Q: What does MACE-MPA-0 (machine-learned potential) give for a (311) slab of NiSi$_2$ in No. 225 (8.1 Å thick film)?
A: The surface energy is 1.36 J/m².

Q: What does SevenNet-l3i5 (machine-learned potential) give for a (11$\bar{2}$0) slab of HgZnSeTe in No. 156 (4.3 Å thick film)?
A: The surface energy is 0.10 J/m².

Q: What does r²SCAN give for a (001) slab of zabuyelite (Li$_2$CO$_3$) in No. 15 (11.2 Å thick film) (remark: doubtful: it includes the strain energy of another functional's geometry)?
A: The surface energy is 0.27 J/m².

Task: estimate the PET-OMat-S (machine-learned potential) result for the (11-20) surface of CaGeSi in R3m (5.9 Å film).
Answer: surface energy 0.79 J/m²

Task: estimate the r2SCAN+D4 result for a (11$\bar{2}$0) slab of BeZn$_2$SSe$_2$ in No. 156 (3.8 Å thick film) (remark: doubtful: it includes the strain energy of another functional's geometry).
Answer: surface energy 0.35 J/m²

Task: estimate the GGA-PBE result for a (100) slab of epsilon-Ag$_3$Sn in No. 59 (4.8 Å thick film) (remark: doubtful: it includes the strain energy of another functional's geometry).
Answer: surface energy 0.51 J/m²

Q: What does SevenNet-0 (machine-learned potential) give for the (11-20) surface of LiCuS in P63/mmc (3.9 Å film)?
A: The surface energy is 0.34 J/m².

Task: estimate the MACE-MPA-0 (machine-learned potential) result for a (10$\bar{1}$0) slab of Cd$_3$SSe$_2$ in No. 164 (3.4 Å thick film).
Answer: surface energy 0.24 J/m²

Task: estimate the MACE-MPA-0 (machine-learned potential) result for a (10$\bar{1}$0) slab of LiTlGe in No. 186 (3.9 Å thick film).
Answer: surface energy 0.53 J/m²

Task: estimate the LAK result for a (11$\bar{2}$0) slab of Mg$_2$AsI in No. 160 (8.8 Å thick film) (remark: doubtful: it includes the strain energy of another functional's geometry).
Answer: surface energy 0.36 J/m²

Task: estimate the GGA-PBEsol result for the (010) surface of Ga3AlAs3Sb in Cm (10.2 Å film).
Answer: surface energy 0.65 J/m²

Q: What does LDA give for the (001) surface of FeB-type MnB in Pnma (6.2 Å film) (remark: doubtful: it includes the strain energy of another functional's geometry)?
A: The surface energy is 4.02 J/m².

Task: estimate the GGA-PBE result for a (001) slab of PdSi in No. 198 (7.3 Å thick film).
Answer: surface energy 0.56 J/m²

Task: estimate the GGA-PBEsol result for a (11$\bar{2}$0) slab of MoP in No. 187 (8.0 Å thick film).
Answer: surface energy 2.74 J/m²

Q: What does LDA give for a (10$\bar{1}$0) slab of hexagonal close-packed Y (12.5 Å thick film) (remark: doubtful: it includes the strain energy of another functional's geometry)?
A: The surface energy is 1.07 J/m².

Task: estimate the PBE+D3(BJ) result for a (010) slab of orthorhombic MgSiN$_2$ (13.0 Å thick film) (remark: doubtful: it includes the strain energy of another functional's geometry).
Answer: surface energy 2.43 J/m²